First-principles data

Be3N2 (R-3m) / r2SCAN meta-GGA / density: 2.28 g/cm³ / energy above competing phases: 669 meV/atom / cohesive energy: 4.75 eV/atom / states at Fermi level: 0.12 per eV per atom; vs expt.: Be3N2 (Ia-3): density 2.71 g/cm³ (printed as specific gravity)
Gd (Fm-3m, cubic) / r2SCAN meta-GGA / density: 7.50 g/cm³ / cohesive energy: 3.96 eV/atom / states at Fermi level: 0.961 per eV per atom; vs expt.: Gd (P63/mmc): cohesive energy 4.14 eV per atom (0 K); Gd (hcp, P63/mmc): density 7.901 g/cm³ (297 K)
Sc2Te2S (Fddd) / r2SCAN+rVV10 / density: 4.74 g/cm³ / energy above competing phases: 21 meV/atom / cohesive energy: 4.98 eV/atom
Ga₂Mo₄O₉ (P-3c1, trigonal) / r2SCAN+U / density: 6.60 g/cm³ / energy above competing phases: 31 meV/atom
CrAgIn₈ (Pm-3m, cubic) / r2SCAN meta-GGA / density: 6.80 g/cm³ / cohesive energy: 2.47 eV/atom / states at Fermi level: 0.55 per eV per atom
NiIrO₄ (Cmmm, orthorhombic) / r2SCAN meta-GGA / density: 8.59 g/cm³ / energy above competing phases: 3 meV/atom / cohesive energy: 4.82 eV/atom / states at Fermi level: 0.26 per eV per atom
Nb₂SiO₇ (P2/c, monoclinic) / r2SCAN+rVV10 / density: 4.54 g/cm³ / energy above competing phases: 46 meV/atom / cohesive energy: 6.75 eV/atom
MgMnScO₄ (P4₁22, tetragonal) / r2SCAN+U / density: 3.92 g/cm³ / energy above competing phases: 52 meV/atom
AgNi₂N₄F₅ (I4/mmm, tetragonal) / r2SCAN+rVV10 / density: 3.52 g/cm³ / energy above competing phases: 78 meV/atom / cohesive energy: 4.33 eV/atom
TiV₂O₆ (Fdd2, orthorhombic) / r2SCAN+U / density: 4.07 g/cm³ / energy above competing phases: 39 meV/atom
ZnInGeN₃ (P6₁, hexagonal) / r2SCAN meta-GGA / density: 6.47 g/cm³ / energy above competing phases: 42 meV/atom / cohesive energy: 3.90 eV/atom
Zn₄GeSb₄ (P-43m, cubic) / r2SCAN+D4 / density: 5.79 g/cm³ / energy above competing phases: 143 meV/atom / states at Fermi level: 0.30 per eV per atom
BaLaV₂O₆ (I-4m2, tetragonal) / r2SCAN+U / density: 6.49 g/cm³ / energy above competing phases: 44 meV/atom
CuNbCO₅ (Pbca, orthorhombic) / r2SCAN+rVV10 / density: 4.77 g/cm³ / energy above competing phases: 73 meV/atom / cohesive energy: 5.95 eV/atom
LiMn₄O₈ (Cm, monoclinic) / r2SCAN+U / density: 4.31 g/cm³ / energy above competing phases: 40 meV/atom
RuIrTaSe6 (Cm) / r2SCAN+rVV10 / density: 8.58 g/cm³ / energy above competing phases: 55 meV/atom / cohesive energy: 4.94 eV/atom / states at Fermi level: 0.07 per eV per atom